Crystal; Symmetry; Theory; Volume [Å³/atom]
tetragonal Ni₁₃Pd₅In₆N₄; P4/mmm, tetragonal; DFT (r2SCAN); 13